At the transition-state theory on optB88-vdW//r2SCAN+rVV10 level, tricarbonyl(trimethylenemethane)ruthenium adsorbed on a full inhibitor layer of benzoic acid (bound by PhCOOH + OH* → C7H5O2* + H2O; 3.4 per nm²), less one molecule per cell, on amorphous SiO2 with 4.1 OH per nm² (1.45 nm² cell, gas at 10 Pa) (remark: not checked against measurements; one patch of a glass that a learned potential made; the slab has a lower form; with estimated vibrations) shows a log10 θ_mol,eq (fractional, non-reactive) at 250 °C of -4.1.

At the rev-vdW-DF2//r2SCAN+rVV10 level, the reaction [C6H5N]H* + LaCp3 → [C6H5N]La(C5H5)2* + CpH (LaCp3 = tris(cyclopentadienyl)lanthanum) at a full inhibitor layer of aniline (bound by aniline + OH* → C6H6N* + H2O; 4.2 per nm²), less one molecule per cell, on amorphous HfO2 with 6.7 OH per nm² (1.19 nm² cell) (remark: not checked against measurements; one patch of a glass that a learned potential made) shows a transition-state level, with the zero of energy at the separated reactants of 0.99 eV, a barrier height measured from the adsorbed state of 1.92 eV, an energy of the adsorbed products relative to the separated reactants of 0.82 eV and a ΔE_r for non-interacting reactants going to non-interacting products of 0.40 eV.

According to transition-state theory on optB88-vdW//r2SCAN+rVV10, the reaction Ta(NtBu)(NMe2)3 → C10H26N4Ta* + H* (by C-H scission; Ta(NtBu)(NMe2)3 = (tert-butylimido)tris(dimethylamido)tantalum) at a full inhibitor layer of butanethiol (bound by BuSH → C4H9S* + ½ H2; 6.1 per nm²) on bare Cu(111) (1.48 nm² cell, gas at 10 Pa) (remark: not checked against measurements; a surface atom is drawn up, over an unknown barrier; from a constrained structure, not a true saddle; with estimated vibrations) has a log k (base 10, k in s⁻¹) for the surface reaction from the adsorbed state at 250 °C of -23.6.

At the transition-state theory on optB88-vdW//r2SCAN+rVV10 level, the reaction O-H* + Ru(EtCp)2 → O-Ru(EtCp)* + EtCpH (Ru(EtCp)2 = bis(ethylcyclopentadienyl)ruthenium) at a full inhibitor layer of 3-hexyne (bound by hexyne + H* → C6H11*; 3.1 per nm²), less one molecule per cell, on TiN(111) surface with a full O monolayer at bulk-continuation N sites, one in three O present as O-H (1.62 nm² cell, gas at 10 Pa) (remark: not checked against measurements; a higher saddle may lie on the way; no saddle was found; the products lie above the transition state; with estimated vibrations) shows a log10(net TOF / s⁻¹) at 150 °C, without competing reactions of -14.6, a log10(net TOF / s⁻¹) at 250 °C, without competing reactions of -11.9 and a log10(net TOF / s⁻¹) at 350 °C, without competing reactions of -10.0.

At the transition-state theory on r2SCAN+rVV10 level, the reaction Ru(chd)(CO)3 → Ru(chd)(CO)3* (between the inhibitors; Ru(chd)(CO)3 = tricarbonyl(1,3-cyclohexadiene)ruthenium) at a full inhibitor layer of (dimethylamino)trimethylsilane (bound by SiMe3(NMe2) → SiC5H14N* + ½ H2; 1.9 per nm²) on clean ruthenium (0001) surface (1.57 nm² cell, gas at 10 Pa) (remark: not checked against measurements; from a constrained structure, not a true saddle; may include the layer's own decomposition; the inhibitors move aside, over an unknown barrier; the top may be a constrained point on the way into the layer; with estimated vibrations) shows a log10(net TOF / s⁻¹) at 150 °C, without competing reactions of 4.2.

According to r2SCAN+rVV10, the reaction [C6H5N]H* + Hf(NMe2)4 → [C6H5N]Hf(NMe2)3* + HNMe2 (Hf(NMe2)4 = tetrakis(dimethylamido)hafnium) at a full inhibitor layer of aniline (bound by aniline → C6H6N* + ½ H2; 2.7 per nm²) on clean tungsten (110) surface (1.48 nm² cell) has a d_short(H-N) of the reacting pairs at the TS of 1.25 Å, a transition-state H-N distance of the reacting pairs, longer of the two of 1.40 Å, a d_short(Hf-N) of the reacting pairs at the TS of 2.35 Å and a transition-state Hf-N distance of the reacting pairs, longer of the two of 2.36 Å.